Calculated properties

Formula; Symmetry; System; Functional; Remark; Result
In3Se; #12; -; r²SCAN; -; "a 6.879 Å; b-axis lattice constant 3.983 Å; c lattice constant 8.127 Å; crystallographic density Dx 6.588 g/cm3; ⟨dNN⟩ 2.968 Å; average nearest-neighbor distance around In (CN = 6) 3.042 Å"
Sc3Cu2Al; P4/mmm; -; WC; doubtful: it includes the strain energy of another functional's geometry; formation enthalpy -0.33 eV atom⁻¹
FeCo3Ni3; #160; (11-20) face, film 3.7 angstroms in thickness; MACE-MPA-0 (machine-learned potential); -; surface energy per unit area 2.41 J/m²
Fr2AgInCl6; Fm-3m; neutral In vacancy, 40-atom cell; LDA; doubtful: the moment doesn't fit the electron count, so bands are partly filled on this k-mesh; "computed largest eigenvalue gap in the neighborhood of the Fermi level 1.557 eV; computed highest occupied to lowest unoccupied eigenvalue gap 0.000 eV"